Calculated properties

crystal  symmetry  method  heat of formation [eV per atom]
CoCuInBi  Pmn21, #31  LDA  0.11